First-principles data

When V_O near the m-ZrO2(001)/a-SiO2 interface (3.5 Å into the monoclinic ZrO2 from interface 2, at a site bonded to 3 Zr) is calculated with HISS (remark: one site in one model; a nearby site is lower; a lower state of another sort isn't counted; the same calculation in HSE06 missed its lab check), the transition level above valence band of monoclinic ZrO2 (+1/0) is 4.74 eV.